DFT results

Task: estimate the r²SCAN with HSE06 band edges result for O at the N position in magnesium imide (MgNH) (space group P6/m) (site 6j at 0.14 0.63 0).
Answer: transition level above valence band (+1/-1) 2.85 eV and transition level below conduction band (+1/-1) 0.66 eV

Q: What does r²SCAN+rVV10 with HSE06 band edges give for Ca at the Rb position in rock-salt rubidium hydride (space group Fm$\bar{3}$m)?
A: The transition level above valence band (+1/0) is 3.77 eV and the transition level below conduction band (+1/0) is 0.13 eV.

Task: estimate the r²SCAN with HSE06 band edges result for the O self-interstitial in Ti$_{3}$Ca$_{2}$O$_{8}$ (space group C2/m) (in the growth that favours it most) (remark: further charges may be stable).
Answer: formation energy with Fermi level in mid gap 2.11 eV

Task: estimate the HSE06 result for a Te vacancy in tin telluride (SnTe) (space group Pnma) (remark: further charges may be stable).
Answer: transition level above valence band (+2/0) 0.31 eV and transition level below conduction band (+2/0) 0.16 eV

Task: estimate the r²SCAN+rVV10 result for a random substitutional alloy of Bi$_{2}$Te$_{2}$Se$_{0.133}$S$_{0.867}$ (space group R$\bar{3}$m).
Answer: volume 32 Å³ per atom

Task: estimate the r²SCAN+rVV10 with HSE06 band edges result for interstitial H in Ta2Sb2S7 (space group Imm2) (in the growth that favours it most) (remark: further charges may be stable).
Answer: formation energy with Fermi level at valence band top (charge +1) 0.56 eV and formation energy with Fermi level at valence band top (charge -1) 1.71 eV

Task: estimate the r²SCAN+rVV10 with HSE06 band edges result for Se on the Mo site in Mo$_{2}$Se$_{3}$S (space group P3m1) (site 1b at 1/3 2/3 0.49) (remark: further charges may be stable).
Answer: transition level above valence band (0/-1) 0.76 eV and transition level below conduction band (0/-1) 0.45 eV

Q: What does r2SCAN give for a (1 0 1)-oriented Sn$_{2}$CoFe surface (space group P2/m) (terminated by half a plane of Sn, with half a plane of Fe, half a plane of Sn and 2 Sn beneath)?
A: The surface energy is 1.1 J/m².

Task: estimate the r2SCAN result for the (001) surface of LaTa3O9 (space group C2/m) (ending in 6 O over 3 Ta, from the bulk band edges).
Answer: electron affinity 4.6 eV

Q: What does r2SCAN give for a (2 1 0)-oriented CoNbP surface (space group Pnma) (P-terminated, with Nb beneath)?
A: The moment within spheres of topmost atoms (Co) is 1.10 μB.

Q: What does r2SCAN give for a (0 0 1)-oriented GaNiLa surface (space group P2$_{1}$/c) (Ni-terminated, with LaGa beneath)?
A: The surface energy is 1.4 J/m².

Task: estimate the r²SCAN with HSE06 band edges result for F at the O position in β-dicalcium silicate (site 4e at 0.28 0.51 0.06, in the growth that favours it most).
Answer: formation energy with Fermi level at valence band top (charge +1) -2.91 eV, formation energy with Fermi level at valence band top (charge 0) 2.65 eV and formation energy with Fermi level at valence band top (charge -1) 7.63 eV

Q: What does r2SCAN give for a (1 0 1)-oriented TiO(SO$_{4}$)·H$_{2}$O surface (space group P2$_{1}$2$_{1}$2$_{1}$) (terminated by half a plane of O, with 2 O and O beneath, from the bulk band edges)?
A: The ionization potential is 8.2 eV.

Q: What does r2SCAN give for a (10$\bar{1}$1)-oriented Cr$_{6}$C$_{2}$N surface (space group P$\bar{3}$1m) (Cr-terminated, with Cr and C beneath)?
A: The surface energy is 2.1 J/m².

Q: What does r²SCAN+rVV10 with HSE06 band edges give for Cl at the O position in tritin tetroxide (Sn$_{3}$O$_{4}$) (space group P2$_{1}$/c) (site 4e at 0.23 0.68 0.5)?
A: The transition level above valence band (+1/0) is 2.09 eV, the transition level below conduction band (+1/0) is 0.39 eV, the transition level above valence band (0/-1) is 2.38 eV and the transition level below conduction band (0/-1) is 0.11 eV.

Q: What does r2SCAN give for the (103) surface of CaLaSn (space group I4/mmm) (ending in La over Sn)?
A: The work function is 2.3 eV.